Calculated properties

Task: estimate the PBEsol result for MnPd5Si in P4/mmm (+1.2% biaxial strain in the (001) plane).
Answer: perpendicular strain ε_⊥ along the (001) normal -1.250 %

Task: estimate the r2SCAN result for ordered LaP0.2Sb0.8 in I4/mmm (+3.6% biaxial strain in the (001) plane).
Answer: perpendicular strain ε_⊥ along the (001) normal -0.959 %

Q: What does r2SCAN+D3(BJ) give for C6N6O3 in P21 (+0.75% biaxial strain in the (001) plane) (remark: doubtful: the cell may not be fully relaxed)?
A: The perpendicular strain ε_⊥ along the (001) normal is -0.801 %.

Task: estimate the r2SCAN result for Fe4TiSi3 in P4/mmm (-1% biaxial strain in the (001) plane).
Answer: perpendicular strain ε_⊥ along the (001) normal 0.594 %

Task: estimate the PBEsol result for Y2Co5P2 in P4/mmm (-3% biaxial strain in the (001) plane).
Answer: perpendicular strain ε_⊥ along the (001) normal 3.008 %

Q: What does r2SCAN give for Mo2VSi2 in P4/mbm (+2.4% biaxial strain in the (001) plane)?
A: The perpendicular strain ε_⊥ along the (001) normal is -2.186 %.

Q: What does r2SCAN give for La6Sn3O2 in I4/mmm (+2.4% biaxial strain in the (001) plane)?
A: The perpendicular strain ε_⊥ along the (001) normal is -1.535 %.

Q: What does r2SCAN give for Hf3NbO8 in P-4m2 (-0.75% biaxial strain in the (001) plane)?
A: The perpendicular strain ε_⊥ along the (001) normal is 0.379 %.

Task: estimate the PBEsol result for FeNi9Zn2 in P4/mmm (-2% biaxial strain in the (001) plane).
Answer: perpendicular strain ε_⊥ along the (001) normal 2.438 %

Task: estimate the r2SCAN result for Pd5ZnBi in P4/mmm (+1% biaxial strain in the (001) plane).
Answer: perpendicular strain ε_⊥ along the (001) normal -1.373 %

Task: estimate the PBEsol result for VMn2Si in P4/mmm (+1.5% biaxial strain in the (001) plane).
Answer: perpendicular strain ε_⊥ along the (001) normal -1.198 %

Q: What does PBEsol give for copper thiochromite in I41/amd (-1% biaxial strain in the (001) plane)?
A: The perpendicular strain ε_⊥ along the (001) normal is 0.975 %.